Simulation summary

Q: What does hybrid DFT (HSE06) give for ordered Sc0.25Al0.75N (P3m1) (+1% biaxial strain parallel to (0001))?
A: The theoretical Eg is 4.28 eV.

Q: What does hybrid DFT (HSE06) give for 27R-SiC (R3m) (-1.6% biaxial strain in the (0001) plane)?
A: The theoretical Eg is 2.85 eV.
Experimentally, unstrained SiC (2H, P63mc) has a band gap of 3.2 eV.

Task: estimate the WC result for PdAuNiSn (P3m1).
Answer: theoretical Eg 0.00 eV

Q: What does sX-LDA give for InAl7N5AsP2 (Pm) (+2% uniaxial strain along [010], other dimensions held) (remark: doubtful: the gap is so narrow that the bands may be crossed or inverted)?
A: The theoretical Eg is 0.09 eV.